First-principles data

- Na4SSe (space group P4/mmm), (101) surface, 7.7 Å film: DFT (r2SCAN) surface energy σ 0.28 J/m^2
- hexagonal NaIn2 (space group P6/mmm, no. 191), (10-11) surface plane, 8.3 Å film: PBE+D3 (remark: doubtful: it includes the strain energy of another functional's geometry) surface energy σ 0.54 J/m^2
- monoclinic ordered RuGe0.5Si0.5 (space group P2_1, no. 4), (100) surface plane, 9.5 Å film: vdW-DF-cx (remark: doubtful: it includes the strain energy of another functional's geometry) surface energy σ 2.20 J/m^2
- pyrite-type ZnSe2, (110) surface plane, 8.8 Å film: DFT (PBE) (remark: doubtful: it includes the strain energy of another functional's geometry) surface energy σ 0.22 J/m^2
- orthorhombic ZrTiFe2H2 (space group Amm2, no. 38), (010) surface plane, 9.0 Å film: DFT (PBE) surface energy σ 1.54 J/m^2
- trigonal PtAs2 (space group P-3m1, no. 164), (10-11) surface plane, 13.1 Å film: MACE-MPA-0 (machine-learned potential) surface energy σ 0.38 J/m^2
- rhombohedral Pb3CdS4 (space group R-3m, no. 166), (11-20) surface plane, 4.1 Å film: DFT (PBE) surface energy σ 0.17 J/m^2
- tetragonal GdC2, (110) surface plane, 10.4 Å film: PET-OMat-S (machine-learned potential) (remark: not the ground state) surface energy σ 0.54 J/m^2
- orthorhombic ordered Ge0.5Si0.5O2 (space group Cmmm, no. 65), (010) surface plane, 15.3 Å film: r2SCAN+rVV10 (remark: doubtful: it includes the strain energy of another functional's geometry) surface energy σ 1.60 J/m^2
- WMoSi4 (space group P21/m), (010) surface, 9.1 Å film: PET-OMat-S (machine-learned potential) surface energy σ 2.02 J/m^2
- rhombohedral ordered Mg0.2Zn0.8Te (space group R3m, no. 160), (11-20) surface plane, 4.3 Å film: DFT (r2SCAN) surface energy σ 0.27 J/m^2
- GeSiC2 (space group R3m), (11-20) surface, 7.9 Å film: AM05 (remark: doubtful: it includes the strain energy of another functional's geometry) surface energy σ 2.13 J/m^2
- MgZnSe2 (space group P3m1), (11-20) surface, 8.2 Å film: PET-OMAD-S (machine-learned potential) surface energy σ 0.37 J/m^2
- rhombohedral YScO3 (space group R3c, no. 161), (11-20) surface plane, 8.3 Å film: SevenNet-l3i5 (machine-learned potential) surface energy σ 1.17 J/m^2
- rhombohedral In3Ga2As3Sb2 (space group R3m, no. 160), (11-20) surface plane, 6.6 Å film: SCAN (remark: doubtful: it includes the strain energy of another functional's geometry) surface energy σ 0.53 J/m^2
- tetragonal RhPb2 (space group I4/mcm, no. 140), (101) surface plane, 6.6 Å film: RPBE (remark: doubtful: it includes the strain energy of another functional's geometry) surface energy σ 0.40 J/m^2
- tetragonal KZnBi (space group P4/nmm, no. 129), (100) surface plane, 11.8 Å film: DFT-LDA (remark: doubtful: it includes the strain energy of another functional's geometry) surface energy σ 0.37 J/m^2
- monoclinic Ni3In2Bi2 (space group C2/m, no. 12), (110) surface plane, 4.0 Å film: DFT (PBE) surface energy σ 0.69 J/m^2
- CdSiN2 (space group R3m), (11-20) surface, 9.5 Å film: MACE-MPA-0 (machine-learned potential) surface energy σ 0.32 J/m^2
- tetragonal Ta5As4 (space group I4/m, no. 87), (110) surface plane, 20.8 Å film: DFT (PBEsol) surface energy σ 1.15 J/m^2
- trigonal LaLuO3 (space group P3m1, no. 156), (11-20) surface plane, 3.8 Å film: LAK (remark: doubtful: it includes the strain energy of another functional's geometry) surface energy σ 1.06 J/m^2
- monoclinic Ni3Al4 (space group C2/m, no. 12), (001) surface plane, 4.6 Å film: DFT (PBE) surface energy σ 1.27 J/m^2
- tetragonal Ta2V3CN4 (space group I4/mmm, no. 139), (110) surface plane, 4.2 Å film: DFT (r2SCAN) (remark: doubtful: it includes the strain energy of another functional's geometry) surface energy σ 1.21 J/m^2
- Pb3SSe2 (space group Immm), (001) surface, 19.6 Å film: DFT (r2SCAN) (remark: doubtful: it includes the strain energy of another functional's geometry) surface energy σ 0.42 J/m^2